DFT results

hybrid DFT (HSE06) run on rhombohedral Cs4Mg7Ge6Sb10 (R3c, rhombohedral) finished: calculated band gap E_g = 0.8 eV
DFT (r2SCAN) run on tetragonal LiFe3AlSi3N8 (P-4, tetragonal) finished: E_form = -0.8 eV per atom
Boltzmann equation in PET-MAD, on a structure that the potential relaxed and DFT didn't run on cubic K6CdCl8 (Fm-3m, cubic), temperature: 300 finished: mean relative phonon linewidth at 300 K (BTE, machine-learning potential) = 4.38 %
DFT-PBEsol run on Li3Ti4O8 (P-4m2) finished: density ρ = 4.16 g cm⁻³, formation energy ΔE_cp relative to the most competing phases = 20 meV per atom, density of states at the Fermi energy = 0.36 per eV per atom
r2SCAN+rVV10 run on orthorhombic NaBi3 (Cmmm, orthorhombic) finished: V/N = 32 Å³/atom
DD-RSH-CAM run on tetragonal MnAlSi (I4mm, tetragonal) finished: offset of the lowest direct gap above the band gap calculated with DD-RSH-CAM = 0.16 eV
DFT (r2SCAN) run on Mg2Hf2PdCdB6 (P3m1) finished: V/N = 12 Å³/atom
r2SCAN, from the optical spectrum run on cubic In3SnO6 (Ia-3, cubic) finished: ω_p,intra = 3.10 eV
DFT (r2SCAN) run on Be12SiB6 (P1) finished: V/N = 8 Å³/atom
r2SCAN+rVV10 run on monoclinic GeSiB5 (C2, monoclinic), (021) surface plane (remark: may be polar) finished: surface energy σ = 2.3 J/m^2
DFT (r2SCAN) run on monoclinic Ca2AgN (P21/m, monoclinic) finished: E_form = -0.7 eV per atom
r2SCAN+rVV10 run on rhombohedral triberyllium dinitride (R3m, rhombohedral) finished: E_form = -1.2 eV per atom [observed: Be3N2 (cubic, Ia-3): formation enthalpy = -589 kJ/mol, or -1.22 eV/atom]
DFT (r2SCAN) run on BaLaScTaO6 (F-43m) finished: current spin polarization P (majority minus minority) = 0.00 %, smallest unscreened plasma frequency for any polarisation direction = 2.88 eV, free-carrier plasma frequency along the direction where it is highest = 2.88 eV, ρλ product = 21.5 10⁻¹⁶ Ω m², resistivity–mean free path product along the most favorable axis = 21.5 10⁻¹⁶ Ω m², resistivity–mean free path product along the least favorable axis = 21.5 10⁻¹⁶ Ω m²
hybrid DFT (HSE06) run on tetragonal LuLF (P-42c, tetragonal) finished: calculated band gap E_g = 9.7 eV [observed: LiLuF4 (scheelite, I41/a): band gap = 10.4 eV (single crystal)]
r2SCAN+U run on Cu2HgO2 (P41212) finished: E_form = -0.5 eV per atom
r2SCAN+rVV10 run on ScRhO3 (R3c), (01-12) surface (remark: may be polar) finished: surface energy σ = 1.7 J/m^2
r2SCAN+rVV10 run on cubic CsSbCl3 (Pm-3m, cubic) finished: net magnetic moment μ = 0.0 μB per atom
DFT (r2SCAN) run on monoclinic Pd6Ag5Zn (P2/m, monoclinic) finished: V/N = 16 Å³/atom
r2SCAN+rVV10 run on rhombohedral thallium arsenic selenide (R3m, rhombohedral) finished: E_form = -0.4 eV per atom
Boltzmann equation in PET-OMat, on a structure that the potential relaxed and DFT didn't run on tetragonal Mg7CrS8 (I4/mmm, tetragonal), temperature: 300 (remark: without scattering by spins) finished: κ_ph,b (300 K, MLIP + BTE) = 6.51 W/(m·K), lattice thermal conductivity κ_L in the c direction at 300 K from the phonon BTE with a machine learning interatomic potential = 6.59 W/(m·K)
r2SCAN, at 300 K with vibrations run on Zn6Mn5Ge3N14 (P3) finished: r2SCAN volume at 300 K including vibrational effects = 11.44 Å³/atom
DFT (r2SCAN) run on delta′-dititanium nitride finished: modulus of rigidity (G) = 115 GPa, modulus of elasticity = 289 GPa
an independent-particle absorption spectrum (r2SCAN+rVV10, shifted to HSE06's gap) run on orthorhombic dipotassium triselenide (Cmc21, orthorhombic) finished: IPA birefringence Δn(0) in the static limit = 0.799, polarization anisotropy of the absorption onset = 0.41 eV, independent-particle refractive index in the long-wavelength limit = 2.40, IPA optical dielectric constant = 5.78, maximum theoretical power conversion efficiency (PCE) of a solar absorber layer 100 nm thick = 21.8 %, calculated absorption onset offset E_onset − E_g = 0.13 eV
r2SCAN+rVV10 run on tetragonal vanadium antimonate (I41/amd, tetragonal), (101) surface plane finished: surface energy σ = 0.2 J/m^2